When the (11-20) surface of Rb2LiIrH6 in P-3m1 (5.9 Å film) is calculated with HSE06, the ionization energy is 4.7 eV. We ran HSE06 on a (10-10) slab of GaNi2Ca in P63/mmc, no. 194 (7.1 Å film) and found that its work function Φ is 3.3 eV. When Pb3ZnSSe3 in Amm2 is calculated with PBEsol, the mass per unit volume is 7.417 g/cm3, the nearest-neighbor distance averaged over all atoms is 2.644 Å, the lattice constant a is 4.204 Å, the b is 11.41 Å, the unit-cell edge length c is 8.926 Å and the average Se nearest-neighbor distance is 2.542 Å. We ran PET-OMAD-S (machine-learned potential) on AuPd2Y2 in P4/mbm, no. 127 and found that its lowest ω_opt(Γ) (< 0 if imaginary) is 48.54 1/cm.